Calculated properties

TmAgHfS4 in Imma was studied in r2SCAN shifted to the HSE06 gap, where its refractive index n (λ → ∞) equals 2.60, its high-frequency dielectric constant equals 6.75, its index of refraction at 589 nm equals 2.87, its optical birefringence (λ → ∞) equals 0.043, its Δn(589 nm) equals 0.007 and its photon energy at which the direct absorption coefficient reaches 1 μm⁻¹ equals 1.91 eV. tetragonal GaZn2PtRh4 in #123 was studied in r2SCAN, where its absorption cross section per particle volume (C_abs/V) for a small sphere immersed in water, 400 to 700 nm equals 14 μm²/μm³ and its absorption cross section per particle volume (C_abs/V) for a small sphere immersed in water, 700 to 1350 nm equals 4.0 μm²/μm³. Within HSE06, monoclinic TiFeLaCaO6 in #7 is found to have a largest absolute integrated magnetization in any Fe atomic sphere of 4.03 Bohr magnetons. Cs2AuHgCl in P4/nmm was studied in r2SCAN+rVV10, where its effective mass of electrons in the (001) plane equals 0.23 mₑ and its electron mass parallel to the c-axis equals 4.0 mₑ. cubic PtRhAs in #216 was studied in r2SCAN, where its real part ε_1 of the complex permittivity for 633 nm light equals -1.9 and its ε_2 at 633 nm equals 23. Within r2SCAN, Nb5Cr4Fe in P4/mmm is found to have a bulk modulus B of 182 GPa. Within r2SCAN, monoclinic Y4As2PSe in #10 is found to have an ε_2^inter(3 eV) of 8.8 and an ε_2^inter(5 eV) of 8.9. Within r2SCAN, Hf3Se in I-4 is found to have a plasma energy ħω_p of 1.77 eV, a r.m.s. Fermi speed of 1.96 ×10⁵ m/s, a ρ_0 × λ of 33.0 ×10⁻¹⁶ Ω m², a lowest plasma frequency ω_p of 1.61 eV, a ħω_p (max) of 1.84 eV and a resistivity–mean free path product along the best axis of 30.3 ×10⁻¹⁶ Ω m².